First-principles data

BaAu2As2 (space group P21/m) | HSE06 | calculated energy band gap 0.0 eV
ZnSnP2 (space group P-4m2) | HSE06 | calculated energy band gap 1.3 eV [experiment: ZnSnP2 (I-42d): band gap = 1.66 eV]